Calculations on Li on In's site in bixbyite In2O3 (Ia-3) (in its lowest form at each charge) with DD-r²SCAN (remark: not checked against measurements) yield a P<sub>min</sub> (q = -2, E<sub>F</sub> at VBM), lowest principal value of the elastic dipole tensor P<sub>ij</sub> (P > 0 for expansion) of -0.2 eV, a middle of the three eigenvalues of the elastic dipole P, charge state q = -2, Fermi level pinned at the VBM, P > 0 for expansion of 0.7 eV and a most positive principal value of the elastic dipole tensor for charge state -2, Fermi level pinned at the VBM (positive for an expansive defect) of 1.3 eV. With r²SCAN+rVV10 + SOC, we obtain for C on S's site beside C on S's site in the same plane in free-standing monolayer 2H-MoS2 (remark: such values missed their lab check) a (0/+) defect level above the top of the valence band of -0.30 eV, a (0/+) defect level below the bottom of the conduction band of 2.03 eV, a Fermi-level position of the +1/0 charge-state transition, with the vacuum level as zero of -6.43 eV, a (-/0) defect level above the top of the valence band of 1.19 eV, a (-/0) defect level below the bottom of the conduction band of 0.54 eV and a Fermi-level position of the 0/-1 charge-state transition, with the vacuum level as zero of -4.94 eV. With r²SCAN+rVV10, we obtain for the reaction Ru(C6H6)(chd) → C12H13Ru* + H* (by C-H scission; Ru(C6H6)(chd) = (benzene)(1,3-cyclohexadiene)ruthenium) on clean (110) facet of W (1.13 nm² supercell) a C–H separation at the saddle point for the bond that breaks of 1.51 angstrom, a lower bound on ν<sub>imag</sub> of the transition state of 904 1/cm and a ΔE<sub>ZPE</sub> of the transition state with respect to the isolated reactants of -0.43 eV. With rev-vdW-DF2, we obtain for the dissociation of star-shaped C4* into CCC* and C* on Ir(211) (star-C4: three bare carbon atoms around a fourth) (remark: this method missed its lab check; the surface itself rearranges) an activation energy (E<sub>a</sub>) relative to the adsorbed reactant state of 0.77 eV. Calculations on a freestanding HfO<sub>2</sub> membrane with (010) faces and 2 cation layers, derived from the monoclinic P21/c polymorph (without adsorbed species) with r²SCAN on r²SCAN+rVV10 geometries (remark: not checked against measurements; it may have no barrier to the lower form; only metastable) yield an E<sub>surf</sub> (mean of both faces) of 2.35 J m-2, a ΔE vs. bulk monoclinic (P21/c) of 1929.8 meV per cation and an abs(E<sub>vac</sub>(top face) − E<sub>vac</sub>(bottom face)) of 0.01 eV. Calculations on an antiparallel bilayer of WS2 on MoS2 midway between AbA BaB and AbA CbC stacking (first letter is the lowest site, anion sites in capitals, strained into a common cell, applied E<sub>⊥</sub> = D/ε_0, positive toward the top layer, atoms fixed) with r²SCAN+rVV10 (remark: not checked against measurements) yield an energy relative to AbA BaB stacking at 2 V/nm of 19.96 meV per unit cell. Calculations on a Sn atom (bonded to 2 Cl) of gaseous tin dichloride (SnCl2) (isolated molecule) with r²SCAN on r²SCAN+rVV10 geometries yield a Bader charge on Sn in the ground state of 1.18 e and a QTAIM charge of Sn in the presence of the core hole, including the hole's charge of 1.65 e. Calculations on CH<sub>2</sub>OH(ads) → HCHO(ads) + H(ads) on Si-terminated IrSi(011) (axes b < a < c) with rev-vdW-DF2 (remark: this method missed its lab check) yield an activation energy (E<sub>a</sub>) relative to the adsorbed reactant state of 0.45 eV. Calculations on the elementary step Mo(HBr)(NH)Br<sub>2</sub>* → Mo(NH)Br<sub>2</sub>* + HBr* on the Mo/N termination of β-Mo<sub>2</sub>N(001) with harmonic transition-state theory on RPBE//rev-vdW-DF2 (remark: the saddle has no imaginary mode on a rigid slab) yield a log10 of the rate constant of the forward reaction in s⁻¹ at 200 °C of 10.3, a log10 of the rate constant of the forward reaction in s⁻¹ at 300 °C of 10.7, a log10 of the rate constant of the forward reaction in s⁻¹ at 400 °C of 11.0 and a log10(k<sub>rev</sub>/s⁻¹) at 300 °C, per site at unit coverages of 10.2. Calculations on the reaction AlBrI3* → AlI3* + Br* on Al-terminated Al3Ta(110) with harmonic transition-state theory on optB88-vdW//rev-vdW-DF2 (remark: the same calculation in rev-vdW-DF2 missed its lab check on barriers; a bond is so stretched that an adsorbate may be little more than its pieces) yield a log10 of the rate constant of the forward reaction in s⁻¹ at 200 °C of 11.8, a log10 of the rate constant of the forward reaction in s⁻¹ at 300 °C of 11.8 and a log10 of the rate constant of the forward reaction in s⁻¹ at 400 °C of 11.9. Calculations on the superlattice intrinsic stacking fault on (111) in Cu3Au (Pm-3m) (with a shift of 1/3[-1-12]) with LDA on r²SCAN geometries (remark: the same calculation in r2SCAN missed its lab check) yield a planar fault energy of 75.4 mJ/m². With r²SCAN+rVV10, we obtain for the etch step (*O)3Si(NH2) + HF(g) → (*O)2SiF(NH2) + *OH (HF breaking the Si-O back bond) on α-cristobalite SiO<sub>2</sub>(101) slab terminated by 4.9 single Si–OH groups per nm² of surface (1.63 nm² surface cell) a change in surface-normal dipole per cell with products adsorbed vs. the pre-reaction surface (outward positive) of -0.01 e Å. Calculations on a C atom (bonded to 2 H, N and C; one of 2 alike) of intact adsorbed trimethyl(pyrrolidino)silane on bare TiN(100) (coverage 0.86 per nm²) with RPBE ΔSCF on r²SCAN+rVV10 geometries (remark: not checked against measurements; the hole is probably overscreened in this small cell) yield a core-level C 1s binding-energy shift (relative to C bonded to 2 H, N and C in gaseous SiMe3(NC4H8), after adding the adsorbate-free surface's work function) of -1.30 eV. Calculations on one N2 molecule in amorphous Si<sub>36</sub>N<sub>22</sub>C<sub>28</sub>H<sub>54</sub> (SiCN:H, [H] = 39 at.%) (at the bottleneck of one cell, ring of 13 Si, 10 C and 3 N atoms, centered 1.78 Å from the nearest atom of the unperturbed glass, shortest contact N–H 2.28 Å) with r²SCAN+rVV10 (remark: the glass is a bond-switching model) yield a jump distance of 5.6 angstrom, a maximum displacement of any glass atom between the initial and final states of the hop of 0.2 angstrom, an energy barrier for that single jump from its higher-energy side at coarser settings of 0.62 eV and a single-jump E<sub>a</sub> from the more stable side (coarser settings) of 0.73 eV. With rev-vdW-DF2, we obtain for the reaction AlH(CH3)2Br* + TiBr3* → Al(CH3)2Br* + TiHBr3* on Al-terminated Al3Ti(110) (remark: this method missed its lab check; the program warned about an electronic state; the path may rise further; only an estimate, as no saddle converged; further bonds break past the saddle) an E<sub>a</sub> relative to separately adsorbed reactants of 0.63 eV. Calculations on the Cs–Hg pair (neutral atoms, isolated) (lowest electronic state found, unrestricted calculation) with scalar-relativistic r²SCAN yield a ⟨S²⟩ value at R = 2.6 Å of 0.75, a ⟨S²⟩ value at R = 2.8 Å of 0.75, a ⟨S²⟩ value at R = 3 Å of 0.75, a ⟨S²⟩ value at R = 3.25 Å of 0.75, a ⟨S²⟩ value at R = 3.5 Å of 0.75 and a ⟨S²⟩ value at R = 3.75 Å of 0.75. Calculations on an O atom (neighbours Ga at 1.85 Å (which has 4 O), Ga at 1.90 Å (3 O), Ga at 1.93 Å (4 O); 2.2 Å from the defect) at an O vacancy (charge 0; the missing O was bonded to 4 Ga; nearest metals Ga at 1.8 Å, Ga at 2.1 Å, Ga at 2.3 Å, Ga at 2.3 Å and Ga at 3.2 Å) in amorphous indium-gallium oxide (1:2 In:Ga) with LAK ΔSCF on r²SCAN geometries (remark: not checked against measurements; a learned potential made the glass) yield a ΔBE(O 1s) relative to the O mean in the defect-free film of 0.59 eV. With harmonic transition-state theory on rev-vdW-DF2, we obtain for the reaction star-C4* → CCC* + C* on Al/Rh-terminated RhAl(110) (star-C4: three bare carbon atoms around a fourth) (remark: this method missed its lab check on barriers) a log10 of the rate constant of the forward reaction in s⁻¹ at 200 °C of 4.4, a log10 of the rate constant of the forward reaction in s⁻¹ at 300 °C of 6.0, a log10 of the rate constant of the forward reaction in s⁻¹ at 400 °C of 7.1 and a log10(k<sub>rev</sub>/s⁻¹) at 300 °C, per site at unit coverages of 0.7. With HSE06 (partly with r²SCAN force constants) + T-matrix and Boltzmann transport, we obtain for Ag on Al's site in α-Al2O3 (R-3c) (charge -2, Ag relaxed off the site, no free-carrier scattering, averaged over directions) (remark: the same calculation in r2SCAN missed its lab check on dopants that give free carriers; the defect's scattering is probably a little low; may not be converged in the phonon mesh) a number density of defects degrading the 300 K lattice thermal conductivity by 10% of 1.5e+19 cm⁻³ and a number density of defects degrading the 300 K lattice thermal conductivity by 50% of 2.5e+20 cm⁻³. Calculations on Ag in place of one Al atom 2.3 Å below the Al-terminated θ-CuAl2(001) surface with rev-vdW-DF2 yield a z(Ag) − z(top atoms of clean surface) of -2.42 angstrom, an off-site displacement of Ag of 0.21 angstrom, a shortest d(Ag–Al) of 2.63 angstrom, a shortest d(Ag–Cu) of 2.64 angstrom, a Bader charge of the silver atom of -0.78 e and a largest shift in a host atom's position of 0.22 angstrom. With r²SCAN+rVV10 on rescaled rev-vdW-DF2 geometries, we obtain for one Sn atom filling a single Mo vacancy 1.5 Å beneath the Si-terminated (110) facet of Mo<sub>3</sub>Si (off-site relaxation of Sn) (remark: the same calculation in rev-vdW-DF2 missed its lab check on pure metals) a substitution energy E<sub>sub</sub> (Sn from solid α-Sn, Mo to solid Mo) of 1.29 eV and a segregation energy E<sub>seg</sub> with respect to the same type of site at a depth of 4.1 Å (negative if this site is favoured) of -1.66 eV. With r²SCAN-D4/SMD//B3LYP-D4 with 12 explicit outer waters, we obtain for the dissociation of aqueous [Pt(OH)<sub>4</sub>(H<sub>2</sub>O)<sub>2</sub>] into H⁺ and [Pt(OH)<sub>5</sub>(H<sub>2</sub>O)]⁻ (remark: the same calculation in ωB97M-V/SMD missed its lab check; the method's mean absolute error on like measurements is 2.6 log units) a dissociation constant (pKa, 25 °C) of 3.7. With rev-vdW-DF2, we obtain for the reaction cyclo[CCCHCHCH]* → CHCHCHCC* on Ni/Si-terminated NiSi(111) precovered with 13.0 Si per nm² (surface cell area 1.16 nm²) (remark: this method missed its lab check on clean surfaces' barriers; the surface itself rearranges) an activation energy (E<sub>a</sub>) relative to the adsorbed reactant state of 2.21 eV, a reverse activation barrier from the adsorbed product of 1.14 eV and a change in apparent activation energy relative to the clean surface, both measured from the gas phase of 0.21 eV. Calculations on an O atom (bonded to 1 In, 1 Ga and 1 Zn; 3.78 Å from the defect) at interstitial H (charge -1; as a hydroxyl; nearest metals Ga at 2.3 Å, Ga at 2.4 Å, Ga at 3.0 Å, Ga at 3.0 Å and Ga at 3.1 Å) in low-density a-InGaZnO<sub>4</sub> model with ρ = 5.53 g·cm⁻³ with LAK on r²SCAN geometries (remark: such values missed their lab check; a learned potential made the glass; metals trap two of the electrons, and in HSE06 such forms are almost never as stable as charge +1; includes a lasting rearrangement of the glass) yield a C_Q(¹⁷O) of 4.89 MHz.